amorphous oxide of Ga and Zn in the atomic ratio 1:1, Ga atom (bonded to 4 O at 1.83 to 1.89 Å) (the highest in coupling of 3 such), quenched structure 7, no defects by LAK on r2SCAN geometries (remark: such values missed their lab check; a learned potential made the glass) → ⁷¹Ga quadrupolar coupling constant C_Q 31.3 MHz
a-InGaZnO (In:Ga:Zn = 2:1:3), Zn atom (bonded to 5 O; 3.04 Å from the defect) at interstitial H (charge -1; as H on metal; nearest metals Zn at 1.7 Å, Zn at 1.7 Å, Zn at 2.6 Å, Zn at 2.7 Å and Zn at 3.0 Å) by r²SCAN (remark: such values missed their lab check; a learned potential made the glass; usually not the lowest form at this charge; includes a lasting rearrangement of the glass) → ⁶⁷Zn quadrupole coupling C_Q (eQV_zz/h) -10.5 MHz, EFG asymmetry parameter η 0.48
the reaction Si3H8* → SiH3SiH2* + SiH3* on Si-terminated NiSi2(111) precovered with 5.2 CH2CHCH2 per nm², 1.15 nm² cell by RPBE//rev-vdW-DF2 (remark: the surface itself rearranges; the layer rearranges into a higher form than its reference, and a lower one may exist; the layer has a lower arrangement that the search missed; the search may have missed a lower arrangement of the layer; no saddle, and the path may rise further) → maximum energy along the proposed path relative to the separately adsorbed products 1.67 eV
elementary step Ir(cyclo[CCHCHCHCH])(ads) → Ir(ads) + cyclo[CCHCHCHCH](ads) on the Ir(100) surface by harmonic transition-state theory on RPBE//rev-vdW-DF2 → base-10 logarithm of the per-site reverse rate constant in s⁻¹ at 300 °C and unit coverages 9.8